First-principles data

LDA gives Cl_S (site 1 of 3) in monoclinic Nb2PdS6 (C2/m) (sublattice concentration 1/18) (remark: doubtful: it includes the strain energy of another functional's geometry) a substitution energy of -0.34 eV.
HSE06 gives Al_Ge in hexagonal PtCa2Ge3 (P6/mmm) (sublattice concentration 1/12) (remark: doubtful: it includes the strain energy of another functional's geometry) a substitution energy of 0.32 eV.